Simulation summary

| crystal | symmetry | case | method | remark | result |
|---|---|---|---|---|---|
| BiSbTe3 | - | sheet | HSE06@PBE | - | electron affinity 4.2 eV |
| In2AlPAs2 | P3m1 | - | DFT-PBE | - | energy of formation -0.3 eV per atom |
| trigonal SnGe₂SeTe₂ | P3m1, no. 156 | neutral germanium vacancy (VGe) (next to 3 Se and 3 Te), supercell of 24 atoms | rev-vdW-DF2 | - | mean outward shift of the defect site's first shell of neighbours -0.008 Å; largest shift of a host atom 0.505 Å |
| trigonal WSSe | P3̄m1, no. 164 | freestanding sheet, number of layers: 1 | DFT (LDA) | doubtful | electron affinity 4.2 eV |